DFT results

Calculations on an N dangling bond (backed by two Si) near the interface of Si3N4 on the polar faces of Al0.25Ga0.75N (5.4 Å into the amorphous Si3N4 from interface 1, the metal face, (0001), of Al0.25Ga0.75N against Si3N4) with DFT (r2SCAN) (remark: one site in one model; the same calculation in HSE06 missed its lab check) yield a +1/0 CTL relative to the Al0.25Ga0.75N VBM of 0.96 eV and a 0/-1 CTL relative to the Al0.25Ga0.75N VBM of 1.50 eV.